Relaxed structures from a DFT study of one impact of a neutral 25 eV Xe atom on bare Si(100), with buckled dimers (p(2×2)); incident along the normal, on a line that passes 1.79 Å from Si at the top and 0.84 Å from Si 1.4 Å below the top

They can include metastable forms, forms that only their symmetry keeps from distorting, and reference structures, such as a clean host or a free molecule. Many lattices were held, and may come from another functional. Learned potentials proposed many of the starting structures, and made any amorphous part.

A slab after an impact (32 H and 144 Si atoms), relaxed in r2SCAN with the first 64 atoms held:
176
Lattice="10.8715 10.8715 0 -10.8715 10.8715 0 0 0 25.9" pbc="T T F"
H -1.903 3.509 2
H 3.515 3.532 2.007
H -0.791 4.62 2
H 4.622 4.638 2.007
H -4.622 6.233 2.007
H 0.791 6.251 2
H -3.515 7.339 2.007
H 1.903 7.362 2
H -7.338 8.945 2
H 3.533 8.945 2
H -1.92 8.968 2.007
H 8.951 8.968 2.007
H -6.227 10.056 2
H -0.814 10.074 2.007
H 4.644 10.056 2
H 10.057 10.074 2.007
H -10.057 11.669 2.007
H -4.644 11.687 2
H 0.814 11.669 2.007
H 6.227 11.687 2
H -8.951 12.775 2.007
H -3.533 12.798 2
H 1.92 12.775 2.007
H 7.338 12.798 2
H -1.903 14.381 2
H 3.515 14.404 2.007
H -0.791 15.492 2
H 4.621 15.51 2.007
H -4.622 17.105 2.007
H 0.791 17.123 2
H -3.515 18.211 2.007
H 1.903 18.234 2
Si 0 0 2.928
Si -2.718 2.718 2.928
Si 2.718 2.718 2.928
Si -5.436 5.436 2.928
Si 0 5.436 2.928
Si 5.436 5.436 2.928
Si -8.154 8.154 2.928
Si -2.718 8.154 2.928
Si 2.718 8.154 2.928
Si 8.154 8.154 2.928
Si -5.436 10.872 2.928
Si 0 10.872 2.928
Si 5.436 10.872 2.928
Si -2.718 13.589 2.928
Si 2.718 13.589 2.928
Si 0 16.307 2.928
Si -1.359 1.359 4.287
Si -4.077 4.077 4.287
Si 1.359 4.077 4.287
Si -6.795 6.795 4.287
Si -1.359 6.795 4.287
Si 4.077 6.795 4.287
Si -9.513 9.513 4.287
Si -4.077 9.513 4.287
Si 1.359 9.513 4.287
Si 6.795 9.513 4.287
Si -6.795 12.231 4.287
Si -1.359 12.231 4.287
Si 4.077 12.231 4.287
Si -4.077 14.948 4.287
Si 1.359 14.948 4.287
Si -1.359 17.666 4.287
Si -2.683 5.4 5.629
Si 2.769 5.406 5.631
Si 5.443 8.139 5.649
Si 0.002 8.175 5.593
Si -8.137 10.865 5.632
Si 2.72 10.866 5.62
Si 5.37 13.619 5.595
Si -2.708 16.291 5.621
Si 2.653 16.351 5.624
Si -0.035 19.06 5.626
Si 0.025 2.699 5.653
Si -5.419 8.141 5.651
Si -2.711 10.857 5.668
Si -5.453 13.587 5.655
Si 0.007 13.576 5.656
Si 8.101 10.989 5.762
Si 1.511 6.941 6.838
Si 3.976 14.932 6.907
Si -1.209 4.18 6.997
Si -4.049 6.722 6.965
Si -6.792 9.509 6.992
Si -1.346 9.452 7.013
Si 4.064 9.515 6.969
Si 9.5 9.527 7.014
Si -9.477 12.201 7.012
Si -4.093 12.235 7.003
Si 1.358 12.169 6.997
Si -1.373 14.938 6.989
Si -4.059 17.616 6.983
Si 1.302 17.705 6.996
Si -6.823 14.899 7.073
Si 6.575 12.4 7.167
Si 0.172 5.692 8.141
Si 5.51 16.098 8.195
Si 2.729 13.518 8.334
Si -0.029 16.306 8.342
Si -2.686 18.959 8.334
Si 2.767 18.97 8.331
Si -2.695 8.047 8.358
Si 2.746 8.195 8.353
Si -10.735 10.75 8.354
Si 0.038 10.782 8.372
Si -5.483 10.898 8.358
Si 5.334 10.852 8.356
Si -2.717 13.576 8.355
Si -5.387 16.247 8.364
Si 2.612 2.707 8.478
Si -1.998 3.262 9.01
Si 6.601 14.137 9
Si 4.17 17.505 9.526
Si 4.116 6.786 9.609
Si -4.048 9.507 9.589
Si 6.761 9.452 9.56
Si -1.337 12.178 9.627
Si 1.35 14.903 9.597
Si -1.192 1.2 9.707
Si 1.253 4.307 9.652
Si -1.181 6.812 9.716
Si -9.413 9.412 9.818
Si 1.383 9.457 9.831
Si 3.999 12.144 9.813
Si -6.817 12.236 9.84
Si -4.025 14.918 9.794
Si -1.354 17.629 9.794
Si -1.004 4.633 10.576
Si -5.374 8.043 10.786
Si 8.161 10.748 10.847
Si 5.462 8.124 10.947
Si 0.019 13.541 10.948
Si 2.773 16.232 10.865
Si 2.759 5.482 10.956
Si -2.714 10.847 10.955
Si 5.528 13.453 11.038
Si -8.029 10.735 11.245
Si 2.706 10.798 11.238
Si -5.407 13.595 11.176
Si -2.686 16.277 11.222
Si 0.077 18.924 11.179
Si 0.043 8.115 11.256
Si -0.201 1.948 11.668
Si 6.902 12.009 12.34
Si 4.164 14.989 12.29
Si 4.116 4.22 12.403
Si -4.045 12.126 12.432
Si 1.459 17.42 12.406
Si -1.383 20.355 12.351
Si 1.442 6.644 12.537
Si 6.66 6.741 12.467
Si -6.496 9.374 12.461
Si 4.271 9.498 12.472
Si -1.372 9.62 12.471
Si 1.214 12.149 12.462
Si -1.164 14.925 12.463
Si -0.852 3.964 12.782
Si -4.696 7.141 12.788
Si -9.233 12.016 12.863
Si 2.111 14.182 13.035
Si 2.153 3.363 13.247
Si 3.502 7.448 13.189
Si 7.428 8.795 13.151
Si -1.993 12.886 13.154
Si 3.498 18.229 13.216
Si -2.034 2.073 13.297
Si -3.445 9.001 13.33
Si 10.408 11.257 13.604
Si 0.593 15.759 13.832
Si 5.017 5.83 13.915
Si 5.951 10.442 13.879
Si -5.02 10.557 13.912
Si -0.47 11.297 13.893
Si 4.922 16.521 14.013
Si 0.738 4.981 14.152
